DFT results

| compound | case | functional | As–O(carboxyl) Wiberg bond index | lowest As–OH Wiberg bond index | highest WBI among the As–OH bonds |
|---|---|---|---|---|---|
| water-solvated [As(C₃H₃O₄)(OH)₂] complex | trigonal pyramidal, singlet, ligand bound by 1 carboxyl O, protonated at carboxyl O; ligand, in any protonation state: malonate | ωB97M-V/SMD//B3LYP-D4 with no outer waters | 0.56 | 0.84 | 0.87 |
| water-solvated [As(C₂H₃O₂)(OH)₂] complex | trigonal pyramidal, singlet, ligand bound by 1 carboxyl O; ligand, in any protonation state: acetate | ωB97M-V/SMD//B3LYP-D4 with no outer waters | 0.60 | 0.83 | 0.86 |